Simulation summary

Si: silicon with 1 O and 1 H added, and 1 Si removed, in charge state −1, structure e6172f
functional: PBEsol
energy from the start: -0.67 eV